DFT results

A vacancy of Si next to interstitial F in zinc-blende SiGe (F-43m) (an ordered alloy) was studied in HSE06 (remark: v_Si–F_i(0) can rearrange into a lower defect; v_Si–F_i(-1) can rearrange into a lower defect), where its trap level E<sub>t</sub> − E<sub>v</sub> (0/-) equals 0.62 eV and its trap depth E<sub>c</sub> − E<sub>t</sub> (0/-) equals 0.48 eV.

A Nb monovacancy (VNb) in triclinic Nb<sub>2</sub>Se<sub>9</sub> (P-1) (lattice site 2i, frac. coords [0.41, 0.4, 0.36]) was studied in r2SCAN+rVV10 with HSE06 band edges (remark: further charges may be stable), where its trap level E<sub>t</sub> − E<sub>v</sub> (0/-) equals 0.70 eV and its trap depth E<sub>c</sub> − E<sub>t</sub> (0/-) equals 0.78 eV.